First-principles data

Formula; Symmetry; System; Method; Remark; Result
Be6Cd2Zn4Te11Br; P3m1; far configuration; PET-OMat-S (machine-learned potential); -; pairwise interaction energy ΔE_int (positive = repulsive) -0.255 eV
LaFe2PN; Cmcm; -; SevenNet-l3i5 (machine-learned potential); -; min. optical phonon freq. at Γ (imag. as negative) 94.83 cm^-1
Ca4H7F; P-43m; -; DFT (PBEsol); -; average volume per atom 13 Å^3/atom
In5Ga3As5Sb3; Cm; neutral In interstitial, 48-atom cell, from the pure elements; vdW-DF-cx; doubtful: it includes the strain energy of another functional's geometry; ΔEf 1.9 eV
Fe5Al8; I-43m; Ni substituting for Fe (12-fold site), 1 in 10; HSE12s; -; "DOS near EF (about ±0.4 eV) 0.305 states/eV per atom; spin polarization near the Fermi level -20.01 %; total spin magnetic moment of the cell 22.19 μB; highest spin magnetic moment among all atomic sites 3.036 μB"
Hf5MoN6(10-10); P-62m; film thickness 4.6 Å; DFT (PBEsol); -; calculated Eg 0.0 eV
ordered TaW0.5Mo0.5; Fm-3m; Mn_Mo defect, 1/8 substitution; DFT (PBEsol); -; DOS near EF (about ±0.4 eV) 0.689 states/eV per atom
BaCaLa; P4/nmm; Ca_La^0 defect, supercell of 24 atoms; r2SCAN+SOC; -; DOS near EF (about ±0.4 eV) 1.457 states/eV per atom
GeS2; P4_2/nmc; Pb_Ge defect, 1/18 substitution; r2SCAN+D3(BJ); -; "lattice parameter a 3.497 Å; unit-cell edge length c 11.03 Å; ⟨dNN⟩ (dopant site, 4-fold coordination) 2.490 Å; ΔV/V (per-atom volumes) 1.393 %"
ZrCo2P2; P-3m1; -; DFT (PBEsol); -; bulk modulus K 192 GPa
La6AsP2Te3; P-1; neutral Te vacancy (site 1 of 2), 36-atom cell; DFT (PBEsol); -; DOS near EF (about ±0.4 eV) 0.491 states/eV per atom
Ga4TeSeS2; Pm; -; r2SCAN+D3(BJ); -; hole effective mass (harmonic mean over directions) 0.410 m0
Cu2TeBr6; R-3; -; HSE06+D3(BJ); -; "calculated widest DOS gap near the Fermi level EF 2.243 eV; calculated E_LUMO − E_HOMO 2.243 eV"
Ir2RhCo3(11-20); P3m1; film thickness 3.9 Å; DFT (r2SCAN); doubtful; surface formation energy 2.6 J m-2
BaMnRuP2(100); I-4m2; film thickness 7.8 Å; DFT (r2SCAN); -; magnetization M 0.6 Bohr magnetons per atom
HfZr2S2TeSe3; Cm; -; HSE06+D3(BJ); doubtful: it includes the strain energy of another functional's geometry; ΔEf -1.5 eV per atom
LaRuGe(100); P4/nmm; film thickness 12.9 Å; hybrid DFT (HSE06); -; calculated Eg 0.0 eV
La3RhAl3Sn2; P-62m; -; hybrid DFT (HSE06); -; calculated Eg 0.0 eV
clinopyroxene MgGeO3; C2/c; S substituting for O (site 2 of 3), 1 in 24; optB88-vdW; doubtful: it includes the strain energy of another functional's geometry; ΔE_sub 3.8 eV
Pb2As3O6Br; P21/m; Te substituting for Br, 1 in 4; r2SCAN+rVV10; -; ΔE_sub 2.7 eV
HfSn4S9Se; Cm; sheet, 2 layers; r2SCAN+D3(BJ); -; ionization potential 6.5 eV
Ba3CrN3; P6_3/m; -; hybrid DFT (HSE06); -; calculated Eg 0.0 eV
CaF2(311); Fm-3m; film thickness 9.8 Å; HSEsol; -; CBM depth below vacuum 1.1 eV
Ti5V2C3; R-3m; B_C defect (site 1 of 2), 1/12 substitution; r2SCAN+D3(BJ)-ATM; doubtful: the cells may differ in a second way, such as a distortion that only some of them made, so their differences needn't come from the stated change; ΔE_sub 1.5 eV
alpha-CaAlF5; C2/c; -; G0W0+BSE; -; "ground-state direct-exciton binding energy 1.865 eV; spectral position of the lowest-energy bright exciton 10.61 eV; refractive index at 589 nm including excitonic effects 1.355"
CdI2; R-3m; 2D slab, thickness of 2 layers; r2SCAN+D3(BJ)-ATM; -; cleavage energy Ecl 0.2 J m-2
Y6In2NO; Fm-3m; V_In^0 defect, 40-atom cell, chemical potentials of the pure elements; DFT (r2SCAN); -; ΔEf 4.2 eV
TiNbMo; P3m1; -; PET-OMAD-S (machine-learned potential); -; min. optical phonon freq. at Γ (imag. as negative) 167.8 cm^-1
YCuF6; R-3; Ag substituting for Cu, 1 in 4; DFT (PBEsol); -; ΔE_sub 1.9 eV
RbMnI3; P-1; -; DFT (r2SCAN); -; highest spin magnetic moment among all atomic sites 4.483 μB
Ba4N2HBr(11-20); R-3m; film thickness 4.0 Å; DFT-LDA; -; ionization potential 1.8 eV
Zr4CuC2N; R-3m; neutral C vacancy, 32-atom cell; r2SCAN+SOC; doubtful: the cells may differ in a second way, such as a distortion that only some of them made, so their differences needn't come from the stated change; DOS near EF (about ±0.4 eV) 0.468 states/eV per atom